DFT results

RbNa2TaSe4 (I-42m), P substituting for Se, 1 in 16; HSE06 (remark: doubtful: it includes the strain energy of another functional's geometry); energy of substitution: 3.1 eV
Na5InO4 (Pmmn), F substituting for O (site 1 of 2), 1 in 16; HSE06 (remark: doubtful: it includes the strain energy of another functional's geometry); energy of substitution: -0.4 eV
orthorhombic In3AlAs2Sb2 (#25), Sn(As) center (next to 4 In), 1 out of 8; PET-MAD-S 1.6+D3(BJ) (machine-learned potential); energy of substitution: 1.3 eV
cubic TiAuAl (#216), Zr(Ti) center, 1 out of 8; optB88-vdW (remark: doubtful: it includes the strain energy of another functional's geometry); energy of substitution: -0.2 eV